Simulation summary

CaNbO$_{3}$ in I4/mcm, no. 140 / DFT (PBEsol) / DOS near E$_{F}$ (about ±0.4 eV) 0.309 states/eV per atom
BaLi$_{2}$Se$_{2}$ in I4/mmm, no. 139 / B3LYP / calculated band gap 3.1 eV
BiS$_{2}$Ti in P$\bar{6}$m2, no. 187 / HSE06 hybrid DFT / lowest zone-center optical phonon frequency (negative if imaginary) 47.43 1/cm
Cu$_{2}$FeIn$_{4}$ in I4/mmm, no. 139 / r2SCAN meta-GGA (remark: not the ground state) / calculated band gap 0.0 eV
Ca$_{3}$O$_{4}$Sr in Pm$\bar{3}$m, no. 221, (001)-plane biaxial strain: +2% / r2SCAN+D3(BJ)-ATM (remark: without LO-TO splitting) / top zone-centre optical mode 425 1/cm
GeIn$_{2}$Ni$_{3}$ in P6/mmm, no. 191 / OFR2 / DOS near E$_{F}$ (about ±0.2 eV) 0.554 states/eV per atom
Ba$_{4}$CaTe$_{5}$ in I4/mmm, no. 139 / PET-OMat-S (machine-learned potential) / mean atomic volume 42 A^3/atom
MgSiO3 post-perovskite in Cmcm, +2% uniaxial strain along [010] / rigid-ion Morse (force field) / E$_{strained}$ − E$_{unstrained}$ 3.682 meV per atom / uniaxial stress σ (positive in tension) 6.727 GPa
S$_{3}$SeTe$_{2}$Y$_{4}$ in C2, no. 5 / SevenNet-l3i5 (machine-learned potential) / Voigt–Reuss–Hill shear modulus 19.05 GPa / VRH-averaged elastic modulus E 49.67 GPa / highest zone-center phonon frequency of the computed cell 297.1 1/cm / excess enthalpy over a mechanical mixture of Immm Y$_{2}$Se$_{2}$Te and Immm Y$_{2}$S$_{2}$Te 4.272 meV per atom / ν$_{VRH}$ 0.303 / longitudinal sound velocity v$_{l}$ (polycrystalline) 4.013 km s⁻¹
CdCu$_{2}$S$_{4}$Ti in I$\bar{4}$2m, no. 121, -0.5% uniaxial strain parallel to [100] / PET-OMat-S (machine-learned potential) / E$_{strained}$ − E$_{unstrained}$ 0.048 meV per atom / uniaxial stress σ (positive in tension) -0.163 GPa
NbPt in Pmma, no. 51 / PBEsol+DMFT / maximum long-time d-shell magnetic moment in the paramagnetic phase 0.178 μ_B / largest instantaneous d-shell magnetic moment 1.744 μ_B / ratio of the quasiparticle effective mass to the band mass 1.123
CdPt$_{2}$Si$_{2}$ in C2/m, no. 12 / r2SCAN meta-GGA (remark: without LO-TO splitting) / top zone-centre optical mode 396 1/cm
PdZn$_{2}$Zr$_{3}$ in P4/mmm, no. 123 / r2SCAN+D3(BJ)-ATM / mean atomic volume 18 A^3/atom
CoIrLaTi$_{2}$ in Cmcm, no. 63 / DFT (PBEsol) / bulk elastic modulus 131 GPa
scheelite-type HfSiO4 in I41/a, -2.4% biaxial strain in the (110) plane / OFR2 / calculated band gap 5.0 eV [lab value: unstrained HfSiO4 (amorphous): band gap = 6.0 eV]
Al$_{2}$Co$_{3}$Ge in P4/mmm, no. 123 / HSE12 (remark: doubtful) / mean atomic volume 12 A^3/atom
Sn2GeSiO8 in C2/m / DFT-LDA / calculated E$_{g}$^dir 1.319 eV
Fe$_{2}$Sb$_{2}$Sr in P$\bar{3}$m1, no. 164 / PET-OMat-S (machine-learned potential) / mean atomic volume 24 A^3/atom
MgO$_{6}$RuSi$_{2}$ in C2/m, no. 12 / DFT (PBEsol) / formation energy -2.0 eV atom⁻¹
AlCo$_{3}$Ti$_{2}$ in R$\bar{3}$m, no. 166, at the lattice parameters of Sc$_{2}$Co$_{3}$Al / HSE06 hybrid DFT (remark: doubtful: it relaxed to a cell whose proportions differ from the given one's by over 8%) / calculated band gap 0.0 eV
Al$_{2}$CoLaPt$_{2}$ in Cccm, no. 66 / DFT (PBEsol) / mass per unit volume 10.50 g/cm^3 / mean nearest-neighbour (NN) spacing 2.604 Å / lattice parameter along the a axis 5.451 Å / length of lattice vector b 9.607 Å / lattice constant c 7.753 Å / average distance d$_{avg}$ from Pt to the 8 nearest atoms 2.635 Å
SbSe$_{2}$Y$_{3}$ in Immm, no. 71, at the lattice parameters of Y$_{3}$SbTe$_{2}$ / r2SCAN meta-GGA / mean nearest-neighbour (NN) spacing 3.072 Å / mean Se-site bond distance (CN = 6) 3.083 Å
Xe in P6$_{3}$/mmc, no. 194, P = 4.5 GPa / rVV10 (remark: without LO-TO splitting) / top zone-centre optical mode 107 1/cm
InNaSe$_{2}$ in P$\bar{3}$m1, no. 164, (0001)-plane biaxial strain: -2% / PET-OMat-S (machine-learned potential) / E$_{strained}$ − E$_{unstrained}$ 6.072 meV per atom / average in-plane stress (σ$_{xx}$ + σ$_{yy}$)/2 (tensile > 0) -2.076 GPa